{"compound": "amorphous InGaZnO4 with a low mass density of 5.53 g cm⁻³", "system": "Zn atom (bonded to 4 O; 3.26 Å from the defect) at an O vacancy holding two H (charge +2; as one H on metal and a hydroxyl; the missing O was bonded to 3 In and 1 Ga; nearest metals Ga at 1.9 Å, In at 2.3 Å, In at 2.4 Å, In at 2.6 Å and In at 3.5 Å)", "method": "r²SCAN", "remark": "such values missed their lab check; a learned potential made the glass; includes a lasting rearrangement of the glass", "quadrupole coupling C_Q of ⁶⁷Zn [MHz]": -23.4, "field-gradient asymmetry η": 0.81}